First-principles data

Crystal	Symmetry	Theory	Result
Sc2Zr4N3S3	C2/c	r2SCAN meta-GGA	mean net atomic charge of Sc from Bader analysis 1.67 e; mean net atomic charge of Zr from Bader analysis 1.74 e; mean net atomic charge of N from Bader analysis -1.99 e; mean net atomic charge of S from Bader analysis -1.44 e
RuAl₁₂	Im-3	r2SCAN meta-GGA	mean net atomic charge of Ru from Bader analysis -5.14 e; mean net atomic charge of Al from Bader analysis 0.43 e
Mn₂Fe	Cm	r2SCAN meta-GGA	mean net atomic charge of Mn from Bader analysis 0.12 e; mean net atomic charge of Fe from Bader analysis -0.24 e
Ti4GaSn	C2/m	r2SCAN meta-GGA	mean net atomic charge of Ti from Bader analysis 0.62 e; mean net atomic charge of Ga from Bader analysis -1.19 e; mean net atomic charge of Sn from Bader analysis -1.30 e
TiCoIr₆	P4/mmm	r2SCAN meta-GGA	mean net atomic charge of Ti from Bader analysis 1.63 e; mean net atomic charge of Co from Bader analysis 0.66 e; mean net atomic charge of Ir from Bader analysis -0.38 e
HfNbIr₆	P4/mmm	r2SCAN meta-GGA	mean net atomic charge of Hf from Bader analysis 1.90 e; mean net atomic charge of Nb from Bader analysis 1.68 e; mean net atomic charge of Ir from Bader analysis -0.60 e
PdAsO₄	Pnc2	r2SCAN meta-GGA	mean net atomic charge of Pd from Bader analysis 1.38 e; mean net atomic charge of As from Bader analysis 2.84 e; mean net atomic charge of O from Bader analysis -1.06 e
Ca₄RhAu₂	R-3m	r2SCAN meta-GGA	mean net atomic charge of Ca from Bader analysis 1.32 e; mean net atomic charge of Rh from Bader analysis -1.52 e; mean net atomic charge of Au from Bader analysis -1.87 e